Calculated properties

1. trigonal Mg$_2$BaSb$_2$ in P$\bar{3}$m1: r2SCAN (remark: without LO-TO splitting) highest Γ-point phonon frequency 244 cm-1